Within PET-OMat-S (machine-learned potential), tetragonal IrGe₂ (iridium germanide) in No. 140 is found to have a bulk modulus B of 149 GPa. Within HSE, VNi5 in C2/m is found to have a bulk modulus B of 228 GPa. Within MACE-MPA-0 (machine-learned potential), monoclinic CaSc₂O₄ (calcium scandium oxide) in No. 11 is found to have a bulk modulus B of 116 GPa. Within GGA-PBEsol, NbTa7 in P4/mmm is found to have a bulk modulus B of 204 GPa. tetragonal YPd₂Si₂ (yttrium palladium silicide) in No. 139 was studied in GGA-PBEsol, where its bulk modulus B equals 145 GPa. trigonal F₆GeInLi in No. 149 was studied in GGA-PBEsol, where its bulk modulus B equals 30 GPa. Within GGA-PBEsol, SrIr2Zn in R-3m is found to have a bulk modulus B of 96 GPa. Within HSE12s, tetragonal CaNiAuSi₂ (calcium nickel gold silicide) in No. 119 is found to have a bulk modulus B of 109 GPa. Within GGA-PBEsol, hexagonal intermetallic YCu₂Ga₃ in No. 191 is found to have a bulk modulus B of 105 GPa. Within MACE-MPA-0 (machine-learned potential), rhombohedral AlB₃PSb₃ in No. 160 is found to have a bulk modulus B of 96 GPa. orthorhombic AsGa₂In₃P₄ in No. 44 was studied in GGA-PBEsol, where its bulk modulus B equals 70 GPa. tetragonal CaNiSi (calcium nickel silicide) in No. 129 was studied in PET-OMat-S (machine-learned potential), where its bulk modulus B equals 58 GPa.